{"formula": "NaAgI2", "sg": "R-3m", "xc": "r2SCAN", "volume [Å³/atom]": 31.2}
{"formula": "columbite Nb2NiO6", "xc": "HSE06, on the structure from r2SCAN+U, of the electrons alone, at long wavelengths", "Δn": 0.114, "refractive index n": 2.228}
{"formula": "Cd2Pt5Ti", "sg": "P4/mmm, no. 123", "xc": "r2SCAN", "magnetization M [μ_B/atom]": 0.00}
{"formula": "ZrHf2N4 (023)", "sg": "Cmcm, no. 63", "xc": "r2SCAN", "surface energy σ [J m-2]": 1.73}
{"formula": "WTiO5", "sg": "P4/n, no. 85", "xc": "r2SCAN+U", "B_0 [GPa]": 37}
{"formula": "Al4Ag", "sg": "R-3m, no. 166", "xc": "r2SCAN", "volume [Å³/atom]": 16.2}
{"formula": "La3Ni", "sg": "Pnma", "xc": "linear response in r2SCAN", "electron-phonon mass enhancement parameter λ at the r2SCAN level": 0.94}
{"formula": "AlNb3Mg2B12", "sg": "P6/mmm, no. 191", "case": "spin-orbit: if heavy", "xc": "anisotropic Eliashberg theory in r2SCAN", "superconducting transition temperature from anisotropic Eliashberg theory in r2SCAN, including any correction for spin-orbit coupling [K]": 1.8}
{"formula": "IrNb6Si", "sg": "Pm-3, no. 200", "xc": "r2SCAN", "volume [Å³/atom]": 16.8}
{"formula": "Re4Ta2B3", "sg": "Ima2, no. 46", "xc": "r2SCAN+rVV10", "volume [Å³/atom]": 12.1}
{"formula": "LiCrN2", "sg": "I-42d", "case": "(213) surface", "xc": "r2SCAN", "surface energy σ [J m-2]": 1.25}
{"formula": "Ag3YSe3", "sg": "R-3, no. 148", "xc": "r2SCAN+rVV10", "theoretical smallest direct gap [eV]": 1.09}